Computed values

- Ru migration along the Σ5 (310)[001] symmetric tilt grain boundary in fcc Rh: GGA-PBEsol (remark: the same calculation in r2SCAN missed its lab check; may depend on the cell's width; not relaxed in its magnetic state) activation energy in the easiest direction minus the bulk value -2.87 eV, activation energy in the easiest direction minus the bulk value, plus the segregation energy -2.96 eV